{"compound": "BaNaSeF", "space_group": "P4/nmm", "method": "PBEsol", "lowest optical phonon at the zone centre (negative if imaginary) [cm⁻¹]": 63.62, "mean electronic relative permittivity": 4.163, "long-wavelength refractive index (mean over directions)": 2.041, "birefringence (extraordinary less ordinary index)": -0.107}
{"compound": "Pt2CoNiAl4", "space_group": "P4mm", "method": "r2SCAN", "density of states within about 0.2 eV of the Fermi level [states/eV per atom]": 0.469}
{"compound": "TaMoCo5Rh", "space_group": "P4/mmm", "method": "LDA", "remark": "doubtful: it includes the strain energy of another functional's geometry", "formation energy [eV per atom]": -0.25}
{"compound": "CaCoAgSi2", "space_group": "I-4m2", "system": "on the lattice of CaCoCuSi2", "method": "PBEsol+DMFT", "largest lasting moment of a d shell in the paramagnet [μB]": 0.431, "largest instantaneous moment of a d shell [μB]": 1.415, "mass enhancement of the quasiparticles": 1.491}
{"compound": "Ti2Nb4Mo8AlAg", "space_group": "C2/m", "system": "+1.6% uniaxial strain along [100], other dimensions held", "method": "MACE-MPA-0 (machine-learned potential)", "energy relative to the unstrained cell [meV/atom]": 3.087, "uniaxial stress, positive in tension [GPa]": 3.652}
{"compound": "FeMnNi3", "space_group": "Cmcm", "method": "TM", "density of states within about 0.2 eV of the Fermi level [states/eV per atom]": 0.672, "spin polarisation near the Fermi level [%]": -55.62, "largest spin moment on one atom [μB]": 3.482}
{"compound": "Pb7Sn2", "space_group": "P-31m", "method": "r2SCAN", "volume [Å³ per atom]": 30.4}
{"compound": "CoPdSi4", "space_group": "P4/mmm", "method": "PBEsol", "density of states within about 0.2 eV of the Fermi level [states/eV per atom]": 0.211, "shear modulus (Hill average) [GPa]": 52.80, "Young's modulus (Hill average) [GPa]": 143.1, "elastic constant C11 [GPa]": 242.2, "elastic constant C12 [GPa]": 97.12, "elastic constant C13 [GPa]": 147.8}